{"compound": "Cu2Sr3BaAs2O2", "space_group": "Pm, monoclinic", "method": "AM05", "remark": "doubtful: it includes the strain energy of another functional's geometry", "energy of mixing from Ba2CuAsO and Sr2CuAsO in the P21/m structure [meV/atom]": 17.37}
{"compound": "PtIr5", "space_group": "Cmmm, orthorhombic", "system": "(100) surface, 5.8 Å film", "method": "HSE06", "remark": "doubtful: it includes the strain energy of another functional's geometry", "surface energy [J/m²]": 3.12}
{"compound": "Pt2MnSe6", "space_group": "C2/m, monoclinic", "system": "nanosheet, 2 layers", "method": "r2SCAN", "ionization potential [eV]": 5.48}
{"compound": "Hf3Co2Zn3", "space_group": "P31m", "system": "Fe substituting for Co, 1 in 6", "method": "r2SCAN+rVV10", "density of states within about 0.4 eV of the Fermi level [states/eV per atom]": 0.646}
{"compound": "cesium hexafluorotitanate(IV)", "space_group": "Fm-3m, cubic", "method": "DSH", "calculated widest gap near the Fermi level [eV]": 11.79, "calculated gap between filled and empty levels [eV]": 11.79}
{"compound": "Sn2InPd2Au", "space_group": "P-3m1, trigonal", "method": "PBEsol", "lowest optical phonon at the zone centre (negative if imaginary) [cm⁻¹]": 47.32}
{"compound": "Fe3Ta2La", "space_group": "P4/mmm, tetragonal", "system": "(110) surface, 10.7 Å film", "method": "HSE06", "density of states within about 0.2 eV of the Fermi level [states/eV per atom]": 0.513, "spin polarisation near the Fermi level [%]": -1.33, "largest spin moment on one atom [μB]": 2.800}
{"compound": "columbium", "space_group": "P63/mmc, hexagonal", "system": "(10-10) surface, 4.7 Å film", "measured": "Nb (Im-3m): mean surface energy = 2.1 J/m² (high temperature, printed temperature unit doubtful)", "method": "EAM (force field)", "surface energy [J/m²]": 1.57}
{"compound": "VTc", "space_group": "Pm-3m", "system": "(110) surface, 8.5 Å film", "method": "HSE06", "density of states within about 0.2 eV of the Fermi level [states/eV per atom]": 0.515}
{"compound": "GaIn4As5", "space_group": "I-4, tetragonal", "system": "(100) surface, 9.5 Å film", "method": "PBEsol", "ionization potential [eV]": 4.70}
{"compound": "Cs2LiIrBr6", "space_group": "P-3m1", "system": "(11-20) surface, 11.2 Å film", "method": "HSE06", "calculated band gap [eV]": 2.90}
{"compound": "AgPt2", "space_group": "I41/amd, tetragonal", "method": "PBEsol", "remark": "doubtful", "density of states within about 0.4 eV of the Fermi level [states/eV per atom]": 0.395}
{"compound": "Rb2LiTiCl6", "space_group": "P-3m1", "method": "PBEsol+SOC", "calculated band gap [eV]": 0.00}
{"compound": "Ti2SnPtSe8", "space_group": "C2/m", "system": "sheet, 1 layer", "method": "HSE06+D3", "electron affinity [eV]": 5.11}
{"compound": "Ba6Mg2In", "space_group": "Fmmm", "method": "r2SCAN", "volume [Å³ per atom]": 49.5}
{"compound": "PdSeO3", "system": "neutral Se vacancy in a sheet, 40-atom cell, from the pure elements", "method": "HSE06", "remark": "doubtful: it includes the strain energy of another functional's geometry", "formation energy [eV]": 3.86}
{"compound": "In4PAs3", "space_group": "R-3m, rhombohedral", "system": "(11-20) surface, 7.9 Å film", "method": "LDA", "remark": "doubtful: it includes the strain energy of another functional's geometry", "surface energy [J/m²]": 0.69}
{"compound": "MoW7", "space_group": "R-3m, rhombohedral", "system": "substitutional Nb impurity at the Mo site (Nb_Mo), 1 in 4", "method": "r2SCAN", "remark": "doubtful", "substitution energy [eV]": -0.42}
{"compound": "Hf3Ge2", "space_group": "P4/mbm", "system": "Mo substituting for Ge, 1 in 12", "method": "r2SCAN", "lattice constant a [Å]": 7.148, "lattice constant c [Å]": 3.703, "mean distance from the doped site to its 9 nearest neighbours [Å]": 2.786, "change in volume per atom [%]": 0.960}
{"compound": "ZnRhSb", "space_group": "F-43m, cubic", "system": "neutral missing Sb atom (V_Sb), 24-atom cell, from the pure elements", "method": "SevenNet-0 (machine-learned potential)", "formation energy [eV]": 3.14}
{"compound": "ZrNiGeAs", "space_group": "P4/nmm, tetragonal", "system": "(100) surface, 5.6 Å film", "method": "PBEsol+DMFT", "largest lasting moment of a d shell in the paramagnet [μB]": 0.096, "largest instantaneous moment of a d shell [μB]": 1.020, "mass enhancement of the quasiparticles": 1.127}
{"compound": "Al2Zr2Sc4SiC", "space_group": "I4/mmm, tetragonal", "method": "r2SCAN", "bulk modulus [GPa]": 92}
{"compound": "CdHg2Se2Te", "space_group": "Cmc21", "system": "(110) surface, 19.8 Å film", "method": "PBEsol+D3(BJ)", "electron affinity [eV]": 4.89}
{"compound": "Ni3TlO6", "space_group": "C2/m, monoclinic", "system": "(010) surface, 4.2 Å film", "method": "r2SCAN+rVV10", "remark": "doubtful: it includes the strain energy of another functional's geometry", "surface energy [J/m²]": 1.40}